Computed values

PBEsol gives the band of the twist of CH2 bonded to two C (mixed with the bend of CH bonded to two C and Ir; wag of CH2 bonded to two C; 5 modes per cell) at the reacting site after the step O-H* + Ir(EtCp)(cod) → O-Ir(cod)* + EtCpH (cod = 1,5-cyclooctadiene) on Q³ α-cristobalite SiO2(101) surface (4.9 SiOH nm⁻²) (1.6 nm² cell) (remark: not checked against measurements; another conformer than in r2SCAN+rVV10; the product may have lower forms) an infrared band strength per cell for out-of-plane polarisation of 9.1 km/mol.
r²SCAN+rVV10 predicts that the band of the Si-H stretch of SiH bonded to three Si (2 modes per cell) beside the reacting site before the step BH3(g) → BH2* + H* (at two bonded surface atoms (bare Si and bare Si)) on otherwise H-terminated Si(110) (1.3 nm² cell) (remark: not checked against measurements) has an infrared band strength per cell for out-of-plane polarisation of 20 km/mol.